Calculated properties

- freestanding Hf₀.₅Zr₀.₅O₂ membrane with (011) faces and 8 cation layers, derived from the monoclinic P21/c polymorph, alternating Hf and Zr planes, 1 O adsorbed as peroxide on each surface per 38 Å² cell: one-shot HSE06 on r²SCAN+rVV10 orbitals and geometries (remark: not checked against measurements) surface energy (mean of both faces, relative to the crystal and free O2 at 0 K) 1.65 J/m2, energy relative to the bulk monoclinic (P21/c) phase and free O2 at 0 K 482.5 meV per cation, energy change from the bare film (per O added as a peroxide, taking up O2, negative if favorable) 0.231 eV, change in ionisation energy from the bare film (from the bulk band edge, mean of both faces) 1.24 eV
- Ni (Fm3̄m), (3 -1 1) surface, unreconstructed (100) vicinal: PBEsol (remark: not checked against measurements) surface energy 2.73 J/m2
- a free-standing (100) film of 6 cation layers cut from non-polar orthorhombic (Pbcn) HfO2, indexed on a 4.9 × 5.7 × 5.2 Å cell, at -3% biaxial strain, bare: LDA on r²SCAN+rVV10 geometries (remark: not checked against measurements; it may have no barrier to the lower form; only metastable) surface energy (mean of both faces, relative to the equally strained crystal) 2.32 J/m2, energy relative to the bulk monoclinic (P21/c) phase without strain 866.6 meV per cation, magnitude of the difference between its faces' vacuum levels 0.25 eV
- Ir(110) surface (Fm3̄m), unreconstructed surface: PBEsol (remark: not checked against measurements) surface energy 3.34 J/m2
- free-standing (101)-cut membrane of rutile-structured GeO₂ (P42/mnm) comprising 6 cationic layers, 2×1 cell of 46 Å² with 1 (O → 2 F) exchanges per face: LDA on r²SCAN+rVV10 geometries (remark: not checked against measurements) surface energy (mean of both faces, relative to the crystal and free HF and H2O at 0 K) 1.30 J/m2, energy relative to the bulk rutile (P42/mnm) phase and free HF and H2O at 0 K 314.3 meV per cation, energy change from the bare film (per O replaced by 2 F, taking up HF and giving off H2O, negative if favorable) -1.850 eV, magnitude of the difference between its faces' vacuum levels 0.00 eV
- a free-standing (110) film of 6 cation layers cut from non-polar orthorhombic (Pbcn) ZrO2, indexed on a 5.0 × 5.6 × 5.2 Å cell, bare, held to its symmetry: PBEsol on r²SCAN+rVV10 geometries (remark: not checked against measurements; the Pbcn crystal isn't quite a minimum; keeps its phase only while its symmetry is held) surface energy (mean of both faces) 1.38 J/m2, energy relative to the bulk monoclinic (P21/c) phase 440.8 meV per cation, magnitude of the difference between its faces' vacuum levels 0.00 eV
- free-standing (001)-cut membrane of rutile-structured TiO₂ (P42/mnm) comprising 10 cationic layers, 2×2 cell of 84 Å² with 2 (O → 2 Cl) exchanges per face: PBEsol on r²SCAN+rVV10 geometries (remark: not checked against measurements) surface energy (mean of both faces, relative to the crystal and free HCl and H2O at 0 K) 0.73 J/m2, energy change from the bare film (per O replaced by 2 Cl, taking up HCl and giving off H2O, negative if favorable) -1.519 eV, magnitude of the difference between its faces' vacuum levels 0.01 eV
- TiN(243) surface (Fm3̄m), unreconstructed, vicinal to Ti-terminated (111), second-lowest-energy step-edge termination (PBEsol, midway chemical potentials), least-coordinated atom Ti with 2 neighbours, stoichiometric: r²SCAN+rVV10 on rescaled PBEsol geometries (remark: not checked against measurements; run without spin, though a magnetic state lies lower) surface energy (chemical potentials midway between the pure elements' limits) 4.40 J/m2
- W(901) surface (Im3̄m), unreconstructed (100) vicinal: LDA on rescaled PBEsol geometries (remark: not checked against measurements) surface energy 4.38 J/m2; vs expt.: W (bcc, Im-3m): mean surface energy = 2.8 J/m²
- a free-standing (110) film of 10 cation layers cut from zinc blende (F-43m) GaN, indexed on a 4.5 × 4.5 × 4.5 Å cell, 2×2 cell, with 3 HF taken up on each face per 57 Å² cell: PBEsol on r²SCAN+rVV10 geometries (remark: not checked against measurements) surface energy (mean of both faces, relative to the crystal and free HF at 0 K) -0.09 J/m2, energy relative to the bulk wurtzite (P63mc) phase and free HF at 0 K -4.6 meV per cation, energy of the crystal that it was cut from relative to the bulk wurtzite (P63mc) phase 11.9 meV per cation, energy change from the bare film (per HF taken up, negative if favorable) -2.420 eV
- unsupported (011̄2) slab of corundum-type α-Al₂O₃ (space group R3̄c) containing 8 cation layers, indexing cell: 4.8 × 4.8 × 13.0 Å, surface substitution: O → 2 Cl, count on each face: 1 per 24 Å² cell: LDA on r²SCAN+rVV10 geometries (remark: not checked against measurements) surface energy (mean of both faces, relative to the crystal and free HCl and H2O at 0 K) 1.44 J/m2, energy relative to the bulk α (corundum, R-3c) phase and free HCl and H2O at 0 K 273.0 meV per cation, energy change from the bare film (per O replaced by 2 Cl, taking up HCl and giving off H2O, negative if favorable) -0.902 eV, magnitude of the difference between its faces' vacuum levels 0.01 eV